Calculated properties

NaNbO2 (P63/mmc)
functional: r²SCAN
largest principal effective mass of holes: 1.41 m₀
energy separation to the next band at the valence band maximum: 0.48 eV
smallest splitting between the lowest and next conduction bands near the conduction band minimum: 0.04 eV
closest approach in energy of the top valence band to the next lower band around the VBM: 0.23 eV
magnitude of the exchange splitting of the conduction band edge: 0.00 eV
abs(E_v↑ − E_v↓): 0.00 eV

NaInI2 (R-3m)
functional: r²SCAN
high-frequency dielectric constant ε_∞ (r2SCAN): 4.60

Hg2CdSe2I2 (P-4m2)
functional: r²SCAN+rVV10, averaged at 300 K
direction-averaged hole mass: 0.83 m₀

Li3PO2S2 (Pca2_1), gap: G0W0
functional: the Bethe-Salpeter equation (on r²SCAN's bands)
lowest singlet exciton binding energy from the Bethe–Salpeter equation: 1.139 eV
splitting between the lowest singlet and the lowest bright exciton: 30 meV
offset above S_1 of the lowest singlet exciton that is not optically dark: 15 meV
total oscillator strength of the first bright excitonic transition: 0.12 per nm³
first bright exciton's oscillator strength in its most strongly absorbed polarisation: 0.4 per nm³
singlet–triplet energy gap ΔE_ST: 517.6 meV

ScVNi6 (P6_3/mmc)
functional: r²SCAN
volume: 11.6 Å³ per atom

BaPtZn4 (P-6m2)
functional: r²SCAN+rVV10
density ρ: 8.51 g/cm3
energy relative to the most stable decomposition products: 90 meV atom⁻¹
cohesive energy: 2.87 eV per atom
N(E_F): 0.44 per eV per atom

CaBi2 (Cmcm)
functional: r²SCAN
solar absorptivity of a planar surface: 35 %
plasmonic quality factor −ε_1/ε_2 at 250 nm: 0.52
power reflection coefficient at 250 nm: 47 %
light transmittance τ_v of a layer of thickness 10 nm under daylight illumination: 27 %
difference in reflectivity between polarization directions at a wavelength of 250 nm: 5 points

CsCu3S3 (P-62m)
functional: GGA-PBE
magnetic moment: 0.00 Bohr magnetons per atom